MFM capacitor at V = 0 (film: Pca21 Hf<sub>0.5</sub>Zr<sub>0.5</sub>O<sub>2</sub> (111), both electrodes: Ru (0001)), 6 cation planes thick, ordered alloy, hcp Ru strained to fit the film, abrupt single-domain model, polarization counted from cubic fluorite, with 1/2 O removed and 1/2 N added for each outermost cation at its top interface, polarized away from the top interface, at the interface that the polarization points toward; r2SCAN+rVV10 (remark: not checked against measurements); density of atomic contacts across the interface between film-side O and electrode-side Ru: 6.6 per nm²; closest O(film)···Ru(electrode) contact: 2.04 Å; average O(film)–Ru(electrode) bond length: 2.09 Å; density of atomic contacts across the interface between film-side Zr and electrode-side Ru: 17.7 per nm²; closest Zr(film)···Ru(electrode) contact: 2.95 Å; average Zr(film)–Ru(electrode) bond length: 3.40 Å